{"formula": "HfSiO4", "sg": "I41/amd", "case": "Ta on Si's site", "xc": "r²SCAN", "distance from the Ta atom to its nearest neighbour, O (charge -4) [Å]": 1.96, "displacement of the Ta atom from the lattice site (charge -4) [Å]": 0.46, "distance from the Ta atom to its nearest neighbour, O (charge -5) [Å]": 2.00, "displacement of the Ta atom from the lattice site (charge -5) [Å]": 0.50}